Crystal, Theory, Remark, Result
melt-quenched amorphous 81.7ZnO·13Ga₂O₃·5.3In₂O₃, r2SCAN+rVV10, a learned potential made the glass; this method failed its lab check; its conductivities tend to be low, Allen-Feldman thermal conductivity (100 K) 0.465 W/(m K); Allen-Feldman thermal conductivity (150 K) 0.589 W/(m K); Allen-Feldman thermal conductivity (200 K) 0.670 W/(m K); Allen-Feldman thermal conductivity (250 K) 0.724 W/(m K); Allen-Feldman thermal conductivity (400 K) 0.806 W/(m K); Allen-Feldman thermal conductivity (500 K) 0.831 W/(m K)
melt-quenched amorphous 84Ta₂O₅-16La₂O₃ (mol%), r2SCAN+rVV10, a learned potential made the glass; this method failed its lab check; its conductivities tend to be low, Allen-Feldman thermal conductivity (600 K) 0.759 W/(m K)
melt-quenched amorphous Ge₄₈Te₂₉Se₂₃, r2SCAN+rVV10, a learned potential made the glass; this method failed its lab check; its conductivities tend to be low, Allen-Feldman thermal conductivity (100 K) 0.167 W/(m K); Allen-Feldman thermal conductivity (150 K) 0.176 W/(m K); Allen-Feldman thermal conductivity (200 K) 0.180 W/(m K); Allen-Feldman thermal conductivity (250 K) 0.182 W/(m K); Allen-Feldman thermal conductivity (400 K) 0.184 W/(m K); Allen-Feldman thermal conductivity (500 K) 0.184 W/(m K)
melt-quenched amorphous 94.7SiO₂-5.3Y₂O₃ (mol%), r2SCAN+rVV10, a learned potential made the glass; the cells have voids; this method failed its lab check; its conductivities tend to be low, Allen-Feldman thermal conductivity (600 K) 1.03 W/(m K)